Calculated properties

We ran r2SCAN on NiAl in Pm-3m (tensile axis ∥ [110], all other σ_ij = 0) (remark: past the first instability in r2SCAN) and found that its relative change in volume ΔV/V_0 under 25% tensile strain is 15.8 % and its relative change in volume ΔV/V_0 under 27.5% tensile strain is 17.6 %.
We ran r2SCAN on Si in Fd-3m (shear plane (001), shear direction [100], remaining stresses zero) (remark: past the first instability in r2SCAN) and found that its relative volume change at 24.5% shear strain is -2.5 %, its relative volume change at 25.6% shear strain is -2.9 %, its relative volume change at 28% shear strain is -3.9 % and its relative volume change at 31.5% shear strain is -5.9 %.
When W in Im-3m ([100] tensile test under a steady hydrostatic tensile preload of 2 GPa, otherwise free to deform, stress and strain zeroed after preloading) is calculated with r2SCAN, the relative change in volume ΔV/V_0 under 15% tensile strain is 5.2 %, the relative change in volume ΔV/V_0 under 17.5% tensile strain is 5.5 % and the relative change in volume ΔV/V_0 under 20% tensile strain is 5.4 %.
We ran r2SCAN on Nb in Im-3m (shear plane (123), shear direction [11-1], remaining stresses zero) (remark: the structure may change to another form before the highest stress) and found that its relative volume change at 17.5% shear strain is 0.7 %, its relative volume change at 21% shear strain is 1.1 %, its relative volume change at 24.5% shear strain is 1.5 % and its relative volume change at 26.2% shear strain is 1.7 %.
We ran r2SCAN on an ordered alloy with Zn on 1 of 8 Ga sites in GaAs in F-43m (neutral Ga7ZnAs8 cell of symmetry F-43m, in shear on (111) along [11-2], other stresses relaxed) and found that its relative volume change at 21% shear strain is -0.9 %, its relative volume change at 24.5% shear strain is -1.4 %, its relative volume change at 28% shear strain is -1.8 %, its relative volume change at 31.5% shear strain is -2.3 %, its relative volume change at 35% shear strain is -2.8 % and its relative volume change at 38.5% shear strain is -3.5 %.
When Ge in Fd-3m (one-dimensional strain normal to (100), laterally clamped) is calculated with r2SCAN, the relative change in volume ΔV/V_0 under 1.2% tensile strain is 1.2 %, the relative change in volume ΔV/V_0 under 3% tensile strain is 3.0 %, the relative change in volume ΔV/V_0 under 6% tensile strain is 6.0 %, the relative change in volume ΔV/V_0 under 9% tensile strain is 9.0 %, the relative change in volume ΔV/V_0 under 12% tensile strain is 12.0 % and the relative change in volume ΔV/V_0 under 15% tensile strain is 15.0 %.
When SiO2 in P3_121 (α-quartz, under hydrostatic tension) is calculated with r2SCAN (remark: the structure may change to another form before the highest stress; past the peak, where the crystal may have given way), the dilatation (V − V_0)/V_0 at mean linear strain ε_m = 19% is 68.5 %.
We ran r2SCAN on ZrO2 in P4_2/nmc (tetragonal structure, in shear on (010) along [100], other stresses relaxed) and found that its relative volume change at 1.4% shear strain is 0.0 %, its relative volume change at 3.5% shear strain is 0.1 % and its relative volume change at 7% shear strain is 0.4 %.
When RuAl in Pm-3m (shear plane (112), shear direction [-1-11], remaining stresses zero) is calculated with r2SCAN (remark: past the first instability in r2SCAN), the relative volume change at 24.5% shear strain is 2.1 %, the relative volume change at 25.4% shear strain is 2.2 %, the relative volume change at 26.2% shear strain is 2.4 % and the relative volume change at 28% shear strain is 2.6 %.
We ran r2SCAN on an ordered alloy with aluminum at a site fraction x = 1/8 on the gallium sublattice of GaN in P6_3mc (wurtzite-type, uncharged Ga7AlN8 cell in space group P3m1, under pure shear stress along [-12-10] on (10-10), remaining stresses relaxed) and found that its relative volume change at 1.4% shear strain is 0.0 %, its relative volume change at 3.5% shear strain is 0.0 %, its relative volume change at 7% shear strain is -0.1 %, its relative volume change at 10.5% shear strain is -0.3 %, its relative volume change at 14% shear strain is -0.5 % and its relative volume change at 17.5% shear strain is -0.9 %.
We ran r2SCAN on Mo in Im-3m (in tension along [110], other stresses relaxed) and found that its relative change in volume ΔV/V_0 under 1% tensile strain is 0.4 %, its relative change in volume ΔV/V_0 under 2.5% tensile strain is 1.0 %, its relative change in volume ΔV/V_0 under 5% tensile strain is 2.1 %, its relative change in volume ΔV/V_0 under 7.5% tensile strain is 3.3 %, its relative change in volume ΔV/V_0 under 10% tensile strain is 4.5 % and its relative change in volume ΔV/V_0 under 12.5% tensile strain is 5.8 %.
We ran r2SCAN on SiC in F-43m (in tension along [111], other stresses relaxed) and found that its relative change in volume ΔV/V_0 under 15% tensile strain is 14.0 % and its relative change in volume ΔV/V_0 under 17.5% tensile strain is 16.5 %.
When AlN in P6_3mc (wurtzite phase, tensile loading along [0001] at a fixed pressure of −2 GPa, remaining stresses relaxed, stress and strain measured from the hydrostatically loaded crystal) is calculated with r2SCAN, the relative change in volume ΔV/V_0 under 15% tensile strain is 12.3 %, the relative change in volume ΔV/V_0 under 16.2% tensile strain is 13.6 % and the relative change in volume ΔV/V_0 under 17.5% tensile strain is 15.0 %.
We ran r2SCAN on LiNbO3 in R3c (LiNbO3-type phase, compressed in the [10-10] direction under uniaxial stress conditions) (remark: past the peak, where the crystal may have given way; past the first instability in r2SCAN) and found that its dilatation ΔV/V_0 at an applied compressive strain of 22.5% is -12.7 %.
We ran r2SCAN on Al in Fm-3m (in tension along [111], other stresses relaxed) (remark: past the first instability in r2SCAN) and found that its relative change in volume ΔV/V_0 under 17.5% tensile strain is 11.1 %, its relative change in volume ΔV/V_0 under 20% tensile strain is 13.0 %, its relative change in volume ΔV/V_0 under 22.5% tensile strain is 14.9 %, its relative change in volume ΔV/V_0 under 25% tensile strain is 16.9 %, its relative change in volume ΔV/V_0 under 27.5% tensile strain is 18.9 % and its relative change in volume ΔV/V_0 under 30% tensile strain is 21.0 %.
When C in Fd-3m ([100] tensile test under a steady hydrostatic tensile preload of 2 GPa, otherwise free to deform, stress and strain zeroed after preloading) is calculated with r2SCAN, the relative change in volume ΔV/V_0 under 15% tensile strain is 14.4 %, the relative change in volume ΔV/V_0 under 17.5% tensile strain is 17.4 %, the relative change in volume ΔV/V_0 under 20% tensile strain is 20.5 %, the relative change in volume ΔV/V_0 under 22.5% tensile strain is 23.7 %, the relative change in volume ΔV/V_0 under 25% tensile strain is 27.0 % and the relative change in volume ΔV/V_0 under 27.5% tensile strain is 30.5 %.
We ran r2SCAN on Ru in P6_3/mmc (compression ∥ [10-10], all other σ_ij = 0) and found that its dilatation ΔV/V_0 at an applied compressive strain of 0.8% is -0.4 %, its dilatation ΔV/V_0 at an applied compressive strain of 2% is -1.0 %, its dilatation ΔV/V_0 at an applied compressive strain of 4% is -2.0 %, its dilatation ΔV/V_0 at an applied compressive strain of 6% is -2.9 %, its dilatation ΔV/V_0 at an applied compressive strain of 8% is -3.7 % and its dilatation ΔV/V_0 at an applied compressive strain of 10% is -4.0 %.
We ran r2SCAN on TiN in Fm-3m (stretched equally in all directions within (100), thickness unconstrained) (remark: past the first instability in r2SCAN) and found that its change in volume when biaxially strained by 18% is 31.1 % and its change in volume when biaxially strained by 20% is 35.0 %.
When WSi2 in I4/mmm (C11b phase, pure shear stress on the (110) plane in the [1-11] direction) is calculated with r2SCAN, the relative volume change at 1.4% shear strain is 0.0 %, the relative volume change at 3.5% shear strain is 0.1 %, the relative volume change at 7% shear strain is 0.3 %, the relative volume change at 10.5% shear strain is 0.7 %, the relative volume change at 14% shear strain is 1.3 % and the relative volume change at 17.5% shear strain is 1.9 %.
We ran r2SCAN on BAs in F-43m (tensile axis ∥ [110], all other σ_ij = 0) and found that its relative change in volume ΔV/V_0 under 15% tensile strain is 10.6 %, its relative change in volume ΔV/V_0 under 17.5% tensile strain is 12.2 %, its relative change in volume ΔV/V_0 under 20% tensile strain is 13.5 %, its relative change in volume ΔV/V_0 under 22.5% tensile strain is 14.9 %, its relative change in volume ΔV/V_0 under 25% tensile strain is 16.0 % and its relative change in volume ΔV/V_0 under 27.5% tensile strain is 16.9 %.
When TaN in P-6m2 (WC structure, under uniaxial tensile stress along [0001]) is calculated with r2SCAN, the relative change in volume ΔV/V_0 under 1% tensile strain is 0.7 %, the relative change in volume ΔV/V_0 under 2.5% tensile strain is 1.7 %, the relative change in volume ΔV/V_0 under 5% tensile strain is 3.4 %, the relative change in volume ΔV/V_0 under 7.5% tensile strain is 5.3 %, the relative change in volume ΔV/V_0 under 10% tensile strain is 7.2 % and the relative change in volume ΔV/V_0 under 12.5% tensile strain is 9.3 %.
We ran r2SCAN on RuSi in Pm-3m (in tension along [111], other stresses relaxed) (remark: past the first instability in r2SCAN) and found that its relative change in volume ΔV/V_0 under 10% tensile strain is 3.8 %, its relative change in volume ΔV/V_0 under 12.5% tensile strain is 4.9 %, its relative change in volume ΔV/V_0 under 15% tensile strain is 6.0 %, its relative change in volume ΔV/V_0 under 17.5% tensile strain is 7.0 %, its relative change in volume ΔV/V_0 under 20% tensile strain is 8.0 % and its relative change in volume ΔV/V_0 under 22.5% tensile strain is 9.0 %.
We ran r2SCAN on Ga2O3 in C2/m (β-gallia-type structure, axes b < c < a, β = 104°, in hydrostatic tension) and found that its dilatation (V − V_0)/V_0 at mean linear strain ε_m = 0.8% is 2.4 %, its dilatation (V − V_0)/V_0 at mean linear strain ε_m = 2% is 6.1 % and its dilatation (V − V_0)/V_0 at mean linear strain ε_m = 3% is 9.3 %.
We ran r2SCAN on Pt in Fm-3m (in shear on (110) along [001], other stresses relaxed) (remark: a lower, probably false magnetic state was set aside; past the first instability in r2SCAN) and found that its relative volume change at 17.5% shear strain is 2.3 %.
We ran r2SCAN on Rh in Fm-3m (relaxed [100] tensile loading at a fixed hydrostatic pressure of 8 GPa, with the pressurized crystal as the stress and strain reference) (remark: run without spin, though a magnetic state lies lower at the highest stress; past the first instability in r2SCAN) and found that its relative change in volume ΔV/V_0 under 27.5% tensile strain is 12.4 %, its relative change in volume ΔV/V_0 under 30% tensile strain is 13.8 %, its relative change in volume ΔV/V_0 under 32.5% tensile strain is 15.2 %, its relative change in volume ΔV/V_0 under 35% tensile strain is 16.6 %, its relative change in volume ΔV/V_0 under 37.5% tensile strain is 18.0 % and its relative change in volume ΔV/V_0 under 40% tensile strain is 19.5 %.
When CeO2 in Fm-3m (CaF2 prototype, tensile axis ∥ [110], all other σ_ij = 0) is calculated with r2SCAN (remark: past the first instability in r2SCAN), the relative change in volume ΔV/V_0 under 15% tensile strain is 6.7 %, the relative change in volume ΔV/V_0 under 17.5% tensile strain is 8.3 %, the relative change in volume ΔV/V_0 under 20% tensile strain is 9.9 %, the relative change in volume ΔV/V_0 under 22.5% tensile strain is 11.6 %, the relative change in volume ΔV/V_0 under 25% tensile strain is 13.5 % and the relative change in volume ΔV/V_0 under 27.5% tensile strain is 15.4 %.
We ran r2SCAN on CoSi2 in Fm-3m (C1 fluorite lattice, fully relaxed shear along [-1-12] on the (111) plane) (remark: past the first instability in r2SCAN) and found that its relative volume change at 14% shear strain is 0.2 %, its relative volume change at 17.5% shear strain is 0.2 %, its relative volume change at 21% shear strain is 0.0 %, its relative volume change at 24.5% shear strain is -0.1 %, its relative volume change at 28% shear strain is -0.5 % and its relative volume change at 31.5% shear strain is -0.7 %.
When Ta in Im-3m (shear plane (110), shear direction [001], remaining stresses zero) is calculated with r2SCAN (remark: past the first instability in r2SCAN), the relative volume change at 38.5% shear strain is 5.3 %.
When MoSi2 in I4/mmm (C11b structure, in tension along [100], other stresses relaxed) is calculated with r2SCAN (remark: past the first instability in r2SCAN), the relative change in volume ΔV/V_0 under 15% tensile strain is 9.7 %, the relative change in volume ΔV/V_0 under 16.4% tensile strain is 10.3 %, the relative change in volume ΔV/V_0 under 17.5% tensile strain is 10.3 %, the relative change in volume ΔV/V_0 under 18.1% tensile strain is 10.4 %, the relative change in volume ΔV/V_0 under 18.8% tensile strain is 10.0 % and the relative change in volume ΔV/V_0 under 20% tensile strain is 9.3 %.
We ran r2SCAN on Cu in Fm-3m (tensile axis ∥ [110], all other σ_ij = 0) and found that its relative change in volume ΔV/V_0 under 10% tensile strain is 1.5 %.
We ran r2SCAN on Si3N4 in P6_3/m (β-Si3N4 type, [2-1-13] tension, other stress components relaxed) and found that its relative change in volume ΔV/V_0 under 1% tensile strain is 0.4 %, its relative change in volume ΔV/V_0 under 2.5% tensile strain is 1.0 %, its relative change in volume ΔV/V_0 under 5% tensile strain is 2.0 %, its relative change in volume ΔV/V_0 under 7.5% tensile strain is 3.0 %, its relative change in volume ΔV/V_0 under 10% tensile strain is 3.9 % and its relative change in volume ΔV/V_0 under 12.5% tensile strain is 4.6 %.
We ran r2SCAN on Ti in P6_3/mmc (tensile axis ∥ [0001], all other σ_ij = 0) (remark: in r2SCAN the structure is unstable, or nearly so, even before it's strained) and found that its relative change in volume ΔV/V_0 under 15% tensile strain is 6.1 %, its relative change in volume ΔV/V_0 under 17.5% tensile strain is 6.5 %, its relative change in volume ΔV/V_0 under 20% tensile strain is 7.2 %, its relative change in volume ΔV/V_0 under 22.5% tensile strain is 8.0 %, its relative change in volume ΔV/V_0 under 25% tensile strain is 9.3 % and its relative change in volume ΔV/V_0 under 27.5% tensile strain is 10.6 %.